Calculated properties

crystal & case & method & remark & result \\
\hline
amorphous HfO2 with 6.7 OH per nm² & reaction [C3H7O]* + Hf(NMe2)4 → NMe2* + [C3H7O]Hf(NMe2)3 (Hf(NMe2)4 = tetrakis(dimethylamido)hafnium) at a full inhibitor layer of isopropanol (bound by iPrOH + OH* → C3H7O* + H2O; 5.0 per nm²), less one molecule per cell,, 1.19 nm² cell & ωB97M-V//r²SCAN+rVV10 & not checked against measurements; one patch of a glass that a learned potential made & reaction energy (from the separated reactants to the adsorbed products) -0.24 eV; reaction energy (from the separated reactants to the separated products) 0.52 eV \\
bare TiN(100) & reaction 2 C8H17S* → C16H34S* + S* at a full inhibitor layer of 1-octanethiol (bound by OctSH → C8H17S* + ½ H2; 5.6 per nm²), 1.78 nm² cell & RPBE//r²SCAN+rVV10 & r2SCAN+rVV10 missed its lab check on layers' densities and losses; other bonds change too; the products may lie far above their lowest places & reaction energy (to the adsorbed products) 0.35 eV \\